DFT results

HSE06+rVV10 on r2SCAN+rVV10 geometries predicts that free-standing monolayer 1H-MoS2 with two S vacancies, one in each face and as close as they can be, at 6% biaxial tension (periodic boundary conditions, 79-atom sheet) has an E_HOMO vs. vacuum of -6.10 eV and an absolute LUMO level on the vacuum scale of -5.48 eV.
ωB97X-D3(BJ) gives the gas-phase reaction HfI4 + Si(NH2)(OSiH3)3 → Hf(NHSi(OSiH3)3)I3 + HI (second reactant: a molecular model of an amino group on oxide; surface modeled: silicon oxynitride) (remark: the new group bends back onto the metal, which a surface may not allow) a d(Hf–N) of the new bond in the first product of 2.04 Å, a Mayer bond order of the new Hf-N bond in the first product of 1.07 and a Hirshfeld charge of Hf in the first product of 0.50 e.
DFT (r2SCAN) gives a Na-on-La substitution (Na_La) in hexagonal lanthanum oxide in No. 164 (remark: this charge state isn't settled) a Q_Bader(Na), q = +1 of 0.87 e.
r2SCAN+rVV10 predicts that a free-standing (-101) film of 8 cation layers cut from monoclinic (P21/c) HfO2 (with 3 NH3 taken up on each face per 35 Å² cell) (remark: not checked against measurements; some molecules are loosely bound and turn easily; sensitive to the arrangement of H) has an effective coordination number in cation layer 7, counted from the surface with the higher vacuum level of 6.8 and an effective coordination number in cation layer 8, counted from the surface with the higher vacuum level of 6.5.